* SiO2, recoiling O atom, α-quartz structure, PKA coordinated by 2 Si, 180-atom supercell, T = 0 K, recoil directed away from a bonded neighbor ~3° off that bond axis, 43° from the direction to a bonded atom and 109° from the c axis, impact parameter 1.1 Å to the Si atom 1.2 Å ahead: r²SCAN molecular dynamics (remark: this method missed its lab check in oxides; from the kinematics of one head-on collision with a free atom) minimum Xe ion energy to give the threshold recoil (for any lasting damage) 46.5 eV, minimum electron energy to give the threshold recoil (for any lasting damage) 118 keV
* reaction Mo((CH3)3CN)2(N(CH3)2)2* → Mo(CH3C(CH2)(CH3)N)((CH3)3CN)(N(CH3)2)2* + H* on Mo(110) precovered with 2.3 (CH3)3CN per nm², slab cell with a surface area of 1.75 nm²: harmonic transition-state theory on RPBE//rev-vdW-DF2 (remark: may be too fast, as any rise to the separated fragments isn't counted; the reactant is unbound in this method, so this means little) log10 of the forward rate constant in s⁻¹ (200 °C) 7.5, log10 of the forward rate constant in s⁻¹ (300 °C) 8.5, log10 of the forward rate constant in s⁻¹ (400 °C) 9.2
* wurtzite GaN (P63mc), Cr on Ga's site, in its lowest form at each charge: DD-r²SCAN (remark: not checked against measurements) relaxation volume (charge 0) 1.5 Å³, slope of the formation energy with tensile biaxial strain in the (001) plane (charge 0) -68 meV/%, slope of the formation energy with tensile strain under uniaxial stress along [100] (charge 0, minimum over orientations) -36 meV/%, slope of the formation energy with tensile strain under uniaxial stress along [100] (charge 0, maximum over orientations) -16 meV/%
* anatase TiO2 co-doped with 1 Ca substituting for Ti and 2 interstitial H per 16 formula units, most stable configuration found, fully relaxed cell, C2 symmetry: r²SCAN+rVV10 (remark: not checked against measurements) mean bond length of Ti 1.941 Å, shortest bond of Ti 1.821 Å, effective coordination number of Ti 5.7, largest displacement of Ti from its ideal site 0.14 Å, mean bond length of Ca 2.239 Å, shortest bond of Ca 2.214 Å
* the gas-phase reaction SiMe4 + NH3 → SiMe3(NH2) + CH4: transition-state theory on r²SCAN-D4//PBE0-D3(BJ) (remark: not checked against measurements; the barrier from the reactants' complex may be much higher) log10 of the rate per molecule in s⁻¹ under 100 Pa of the co-reactant (200 °C) -19.4, log10 of the rate per molecule in s⁻¹ under 100 Pa of the co-reactant (300 °C) -15.4, log10 of the rate per molecule in s⁻¹ under 100 Pa of the co-reactant (400 °C) -12.6
* α-AlF3 (R-3c, No. 167), interstitial magnesium atom (Mg_{i}): DD-RSH-CAM (remark: a further charge may be stable; a lower state may be missing; this method missed its lab check) highest stable charge 2 e
* HF on the clean Ti-terminated TiN(111) surface, undissociated, 1.08 molecules/nm²: r²SCAN+rVV10 (remark: this method missed its lab check; the slab's magnetism is unchecked; the slab's magnetism is probably much exaggerated; at best metastable, as a reacted form is lower in r2SCAN+rVV10) adsorption energy (negative if bound) -0.56 eV
* amorphous indium gallium zinc oxide with an atomic ratio of In:Ga:Zn = 10:1:1, Zn atom (bonded to 4 O; 3.91 Å from the defect) at an O vacancy (charge 0; the missing O was bonded to 3 In; nearest metals In at 1.5 Å, In at 1.9 Å, In at 2.6 Å, In at 3.0 Å and In at 3.5 Å): HSE06 on r²SCAN geometries (remark: such values missed their lab check; a learned potential made the glass) quadrupole coupling C_Q of ⁶⁷Zn 19.7 MHz
* am-InGaZnO4, In atom (neighbours O at 2.12, 2.13, 2.16, 2.35 and 2.48 Å; H at 1.88 Å; nearest metal Ga at 3.08 Å; 1.88 Å from the defect) at interstitial H (charge -1; as H on metal; nearest metals In at 1.9 Å, Ga at 2.0 Å, Zn at 2.6 Å, Ga at 3.1 Å and Zn at 3.4 Å): r2SCAN (remark: not checked against measurements; a learned potential made the glass; usually not the lowest form at this charge; without the cell's charged background, about 0.2 eV higher per unit of positive charge; with the core hole its sign may differ) initial-state In 1s binding-energy shift (relative to its element's mean in the defect-free film) 0.09 eV, initial-state In 1s binding-energy shift (relative to the same atom without the defect) -0.27 eV
* zincite (ZnO), phosphorus dopant on a zinc site (PZn), charge +3, atom: O with 1 P at 1.57 Å and 1 Zn at 2.25 Å, 1.6 Å from the defect: HSE06 ΔSCF on r²SCAN geometries (remark: such values missed their lab check) core-level O 1s binding-energy shift (relative to the perfect crystal) 3.30 eV
* GaN (wurtzite), Li content 12.5% and P content 12.5% of cation sites, relaxed lattice parameters and positions (zero stress), one Ga36Li6P6N48 SQS, no configurational averaging: HSE06 (remark: the same calculation in r2SCAN+rVV10 missed its lab check) optical permittivity perpendicular to c 4.94, optical permittivity along c 5.09
* TaN (P-6m2, No. 187), structure type WC, equal biaxial tensile strain parallel to (10-10), stress-free along the normal: r2SCAN stiffness of the softest long-wavelength acoustic wave (at 12% biaxial strain) 25.2 GPa
* Mo(NH2)I2* → Mo(HI)(NH)I* on the Mo/N-terminated β-Mo2N(001) surface: RPBE//rev-vdW-DF2 (remark: the program warned about an electronic state; the barrier may be far too high, as the path may not begin at the reactant's lowest pose; only an estimate, as no saddle converged) activation barrier from the adsorbed reactant 2.65 eV
* the reaction Ir(acac)(CO)2* → Ir(CH3C(O)CHC(CH2)O)(CO)2* + H* on Si-terminated IrSi(011) (axes b < a < c), acac: acetylacetonate: RPBE//rev-vdW-DF2 (remark: this method puts whole depositions too far uphill; a bond is so stretched that an adsorbate may be little more than its pieces) reaction energy (each species adsorbed separately) -0.41 eV
* am-Ga2O3, Ga atom (bonded to 5 O and 1 H; to 5 O without the defect; 2.06 Å from the defect) at interstitial H (charge -1; as H on metal; nearest metals Ga at 1.6 Å, Ga at 2.1 Å, Ga at 2.8 Å, Ga at 2.8 Å and Ga at 3.5 Å): r2SCAN (remark: not checked against measurements; a learned potential made the glass; usually not the lowest form at this charge; without the cell's charged background, about 0.2 eV higher per unit of positive charge; with the core hole its sign may differ) initial-state Ga 1s binding-energy shift (relative to its element's mean in the defect-free film) 0.05 eV, initial-state Ga 1s binding-energy shift (relative to the same atom without the defect) -0.17 eV
* HfCl4 on fluorinated α-Al2O3(1-102) with a terminal F coverage of 8.2 nm⁻² and a bridging F coverage of 8.2 nm⁻², undissociated, 0.82 molecules/nm²: r²SCAN+rVV10 (remark: partly dissociated, with a bond stretched by over 18%; the surface is metastable, as it has a lower form; at best metastable, as a reacted form is lower in r2SCAN+rVV10; a bond of the surface opens) deformation energy of the surface 1.99 eV, deformation energy of the adsorbate 2.50 eV, interaction energy of the deformed adsorbate and surface -6.34 eV, nonlocal dispersion term of the adsorption energy -0.43 eV, zero-point energy change on adsorption 0.03 eV, highest harmonic wavenumber of the adsorbate 486 cm-1
* Ru(0001) + 6.0 Cl nm⁻² (terrace), etch step *RuCl2 + *Cl → RuCl3(g) (the Ru is an adatom, and takes Cl from the terrace), 1.01 nm² slab cell: RPBE//r²SCAN+rVV10 (remark: not checked against measurements; the open-shell product is less sure; the product is barely a minimum) desorption energy of the gaseous product 2.04 eV
* gas-phase dissociative electron attachment e⁻ + TeMe → Te + CH3⁻: ωB97M-V//ωB97X-D3(BJ) (remark: not checked against measurements) thermochemical threshold energy at 0 K 2.21 eV
* gas-phase dissociative electron attachment e⁻ + InCl(OtBu) → In(OtBu) + Cl⁻: ωB97M-V//ωB97X-D3(BJ) (remark: not checked against measurements) thermochemical threshold energy at 0 K -1.52 eV
* Σ9(114)[1-10] symmetric tilt GB in fcc Al: r2SCAN shortest Al-Al distance 2.62 Å
* an interstitial O2 molecule in amorphous Ga-Zn oxide (Ga:Zn = 1:5), mean over sites beside voids, Fermi level at the conduction band minimum, against O2 gas: HISS (remark: a learned potential made the glass; not checked against measurements, and a related check on crystals missed; without dispersion) formation energy (charge 0) 0.83 eV, formation energy (charge -1) -0.58 eV, formation energy (charge -2) -1.68 eV
* gallium–zirconium neutral-atom pair in isolation, lowest electronic state found, classical scattering, repulsive part of the potential, vs. center-of-mass energy: scalar-relativistic ωB97M-V (remark: not checked against measurements) momentum-transfer cross section (at 100 eV) 4.28 Å², momentum-transfer cross section (at 300 eV) 2.61 Å², momentum-transfer cross section (at 1000 eV) 1.42 Å², momentum-transfer cross section (at 3000 eV) 0.761 Å²
* Ir (Fm-3m, No. 225), randomly placed interstitial O atoms, concentration of 12.0 per 100 host sites: LDA on PBEsol geometries density of states at the Fermi level 0.95 states/(eV atom)
* reaction MoO2Cl2* + SiCl3* → MoO2Cl* + SiCl4* on Si-terminated hexagonal MoSi2(10-11): rev-vdW-DF2 (remark: this method puts whole depositions too far uphill) reaction energy (each species adsorbed separately) 0.31 eV
* ZrF4(C2H4)⁻(g) → ZrF3(C2H4)⁻(g) + F(g): ωB97M-V//ωB97X-D3(BJ) (remark: not checked against measurements) dissociation energy at 0 K 5.28 eV
* Si0.5Ge0.5(100) with coadsorbed OH (on every dimer Si) and H (on every dimer Ge) in an alternating-side pattern along the row, etch step (*Ge)(*GeH)(*Si)Si(OH) + H2O(g) + H2O(g) → (*GeH)(*Si)Si(OH)2 + *GeH + H2O(g) (H2O breaking the Si-Ge back bond, with a second H2O as the proton's relay), target Si bound before the step to O at 1.66 Å, another Si at 2.36 Å and two Ge neighbours at 2.39 and 2.47 Å, 2.39 Å bond severed, in-plane cell area 1.22 nm²: rev-vdW-DF2//r²SCAN+rVV10 (remark: not checked against measurements; one random arrangement of the alloy) co-adsorption energy of both molecules before reaction (negative if bound) -1.29 eV, reaction energy (from the separated reactants to the separated products) -0.20 eV, reaction energy (from the separated reactants to the separated products, at the best site found) -0.28 eV, reaction energy (from the separated reactants to the adsorbed products, before desorption) -0.85 eV, desorption energy of the gaseous product 0.64 eV
* hydroxylated anatase TiO2(001) slab with 4.7 terminally bound OH per nm² of surface, C atom (in C6H19N2Si, which has no bond to the surface; bonded to 3 H and N; C-N 1.46 Å) of reacted SiMe2(NMe2)2 (turned into C6H19N2Si (with H from the slab, with no bond to the surface)), adsorption density 0.78 nm⁻²: r²SCAN ΔSCF on r²SCAN+rVV10 geometries (remark: its lab check passed, but had no case like this; the real surface's full reconstruction is left out; other products may be lower) core-level C 1s binding energy (from the vacuum level of the adsorbate-free surface, calibrated to one measured line) 291.13 eV
* 4H-SiC, interstitial titanium atom (Ti_{i}): r2SCAN Bader charge of the Ti atom (defect charge +4) 1.62 e, Bader charge of the Ti atom (defect charge +3) 1.44 e, Bader charge of the Ti atom (defect charge +2) 1.21 e, Bader charge of the Ti atom (defect charge +1) 1.02 e, Bader charge of the Ti atom (defect charge 0) 0.89 e
* otherwise H-covered Ge(110), band of the Ge-Si stretch of SiH3 bonded to Ge (one mode per cell) at the reacting site before the step SiH3* → SiH* + H2(g) (at two bonded surface atoms (Ge-SiH3 and Ge-H)), 1.4 nm² cell: rev-vdW-DF2 harmonic wavenumber 325 cm-1
* a regular Si-N bond near the interface of Si3N4 on the polar faces of GaN, 1.1 Å into the amorphous Si3N4 from interface 2, the N face, (000-1), of GaN against Si3N4, total charge 0, reaction: Si-N + H2O → Si-OH + H-N: RPBE + transition-state theory with a kT/h prefactor (remark: one path at one site in one model; the bonds that change differ from those named; an end point may not be fully relaxed; may include a change elsewhere in the stack; more than one step, with one saddle converged; not checked against measurements) log10 of the zero-point-corrected forward rate per second (at 125 °C) -8.4, log10 of the zero-point-corrected forward rate per second (at 400 °C) 0.5
* bare TiN(100) versus amorphous SiO2 with 4.1 OH per nm², initial uptake of (2,4-dimethylpentadienyl)(ethylcyclopentadienyl)ruthenium after the inhibitor pyridine (100 Pa; a layer with a one-molecule gap in each cell wherever it stays), precursor at 10 Pa: transition-state theory on r²SCAN+rVV10 (no better than guessing on published processes) (remark: this method missed its lab check on sticking probabilities; first steps on ideal surfaces, not a film's selectivity; one patch of a glass that a learned potential made; the slab has a lower form; this approach missed its lab check on selectivity; uptake on SiO2 is rough; uptake on TiN(100) may be too low) log10 of the uptake rate on TiN(100) over that on SiO2 (250 °C) -52.0, log10 of the uptake rate on TiN(100) over that on SiO2 (350 °C) -44.6
* (O2)_i in a-In2O3, at a site beside a void where it rests at charge 0 as a triplet O2 molecule, with O bonded to In at 2.62 Å, In at 2.64 Å, and O bonded to no metal: HISS (remark: a learned potential made the glass; not checked against measurements, and a related check on crystals missed; one site in one model) transition level below conduction band (0/-2) 0.52 eV, transition level below conduction band (0/-1) 0.92 eV, transition level below conduction band (-1/-2) 0.12 eV